First-principles data

Crystal, Space group, System, Theory, Result
potassium lithium cadmium oxide (KLiCdO2), C2/m, -, HSE, formation enthalpy -1.35 eV atom⁻¹
sodium mercury manganese chloride (Na2HgMnCl6), R3, -, DD-r²SCANH, net magnetization 0.50 μB/atom
In4GaB2P7, Imm2, "+3% biaxial strain in the (010) plane, other dimensions held", HSE12, threshold energy for strong absorption (10 per micrometer) 2.752 eV; optical reflectivity at a wavelength of 589 nm 30.75 %; real refractive index (589 nm) 3.486; optical constant k at λ = 589 nm 0.101; real refractive index (193 nm) 1.986; optical constant k at λ = 193 nm 2.858
ordered Ba0.5Sr0.5HgP, P-3m1, -, LDA, compression modulus 64 GPa